Computed values

r2SCAN+rVV10 predicts that SiPF (R3m) has a layer strain upon isolation from the bulk of 0.0 %, a bulk interlayer spacing of 5.33 angstrom and a closest atomic contact between neighboring layers of 3.45 angstrom.

r²SCAN gives a statistically disordered mixed crystal of (Y0.25Gd0.75)2O3 (Ia-3, No. 206) a formation enthalpy of -3.8 eV atom⁻¹.

DD-RSH-CAM gives the point defect Al(Zn) in stannite-type CuZn2GaS4 a charge-state transition level (0/+) referenced to the VBM of 3.33 eV, a charge-state transition level (0/+) under the CBM of 0.03 eV, a charge-state transition level (−/0) referenced to the VBM of 3.34 eV and a charge-state transition level (−/0) under the CBM of 0.02 eV.

r²SCAN predicts that the Y(Hf)–Y(Zr) pair in HfZrO4 (Pc, No. 7) (ordered alloy structure) (remark: the host may rearrange around Y_Hf–Y_Zr(+2); the host may rearrange around Y_Hf(+1); the host may rearrange around Y_Zr(+1)) has a pairing energy (isolated defects minus complex) for Y(Hf)⁺ + Y(Zr)⁺ → (Y(Hf)–Y(Zr))²⁺ of 0.11 eV.

r²SCAN predicts that interstitial Fe (Fe(i)) diffusion in orthorhombic YF3 (charge state 0, unpaired electrons: 2) (remark: The lowest form's or the saddle's largest moves, in the smaller cell and then in HSE06, add up to over 0.8 Å, so HSE06's value is less sure; this method missed its lab check) has a migration barrier along [0 1 0] of 0.39 eV.

r²SCAN predicts that SrN2 (I4/mmm, No. 139) has a magnetic moment per atom of 0.0 Bohr magnetons per atom.

HSE gives the point defect C(N) in Si2N2O (Cmc2_1, No. 36) (remark: shallow levels aren't counted) a highest stable charge state q_max of 1 e and a q_min (most negative stable charge) of -1 e.

r²SCAN predicts that the N(O)–Vac(Zn) pair in InGaZnO4 (P2/m, No. 10) (ordered alloy structure) (remark: N_O–v_Zn(+2) can rearrange into a lower defect; the host may rearrange around N_O–v_Zn(+2); N_O–v_Zn can rearrange into a lower defect; N_O(+4) may not be converged) has a pairing energy (isolated defects minus complex) for N(O)⁴⁺ + Vac(Zn)²⁻ → (N(O)–Vac(Zn))²⁺ of 4.68 eV.

r2SCAN with HSE06 band edges predicts that the point defect Si(Sb) in NaBa4Sb3O12 (Im-3m, No. 229) (remark: further charges may be stable) has an emission FWHM at room temperature for electron capture in charge state 0 of 0.73 eV.

r²SCAN predicts that the (10-10) surface of Sc3AgAl3Si2 (P-62m) (ending in Al over Si and, on the other side, ending in ScAgAl over Al) has an average surface energy of 1.35 J/m^2 and a mean tensile surface stress τ (in-plane average) of 1.8 N/m.

r2SCAN with HSE06 band edges gives the point defect H(i) in AgAlGe2O6 (C2/c, No. 15) (Δμ from equilibrium with the host's decomposition products) a defect formation energy at mid-gap of 1.12 eV.

RPA+ on r2SCAN's orbitals predicts that interstitial Cu (Cu(i)) diffusion in garnet Y3Al5O12 (charge state +2, unpaired electrons: 1) (remark: this method missed its lab check) has a migration barrier along [1 -1 -1] of 0.52 eV.

r²SCAN predicts that the neutral point defect Vac(O) in β-Ga2O3 (Wyckoff position 4i (0.5, 0, 0.76), O-rich limit) has a formation energy of 4.3 eV.

r2SCAN+rVV10 with HSE06 band edges gives the point defect Ni(Bi) in KBiS2 (R-3m, No. 166) (remark: further charges may be stable) a ZPL of the conduction-band-to-defect transition (initial charge state +2) of 1.41 eV, a Franck–Condon relaxation energy on electron trapping by the +2 charge state of 1.03 eV, an average phonon energy for electron capture in charge state +2 of 11 meV, a lower bound to the Huang-Rhys S factor for electron capture at a centre in charge state +2 of 89.9 and a classical energy barrier to non-radiative electron capture by the defect in charge state +2 of 0.03 eV.

r²SCAN gives the (110) surface of Pd5Ge (C2/m) (ending in Pd over Pd and Pd) a work function Φ of 5.0 eV.

r²SCAN gives a statistically disordered mixed crystal of (Ga0.375Al0.625)2O3 (C2/m, No. 12) an average nearest-neighbor distance d(Ga–O) of 1.93 angstrom and an average nearest-neighbor distance d(Al–O) of 1.87 angstrom.